DFT results

rev-vdW-DF2 run on ZnAg3 in Pm-3m finished: volume = 16.8 Å³ per atom
HSE run on TiLi2N2 in P-3m1, trigonal, [1-100] axis strained by +2.4%, remaining dimensions unchanged finished: computed band gap = 1.88 eV
TASK run on Mg2CdZnO4 in R3m finished: hole mass (harmonic mean over directions) = 1.218 m_e
DFT-LDA run on LaFI2 in P63/mmc (remark: without LO-TO splitting) finished: top optical phonon = 289 cm⁻¹
DFT-LDA run on PdNi3Si2 in P4mm finished: volume = 11.6 Å³ per atom
r²SCAN+D4 run on AgLa3 in P4/mmm, tetragonal, fixed La3Cu cell finished: density of states within about 0.2 eV of the Fermi level = 1.171 states/eV per atom, mean Fermi velocity = 3.679 10⁵ m/s
GGA-PBEsol run on MgNaPO4 in I-4, tetragonal, at a pressure of 20 GPa finished: lowest optical phonon at the zone centre (negative if imaginary) = 136.2 cm⁻¹
HSE run on AuNb4 in I4/m, tetragonal finished: density of states within about 0.2 eV of the Fermi level = 0.653 states/eV per atom
PET-OMat-S (machine-learned potential) run on NiMn in Cmmm, orthorhombic (remark: without LO-TO splitting) finished: top optical phonon = 264 cm⁻¹
GGA-PBEsol run on HgZn3S4 in Cm, at 1.5 GPa finished: computed smallest direct gap = 1.191 eV
HSE run on VNb3Ta2 in R-3m, rhombohedral finished: bulk modulus = 201 GPa
vdW-DF3-opt2 run on Zr2AuAg in P4/mmm (remark: doubtful: it includes the strain energy of another functional's geometry) finished: energy of formation = -0.29 eV per atom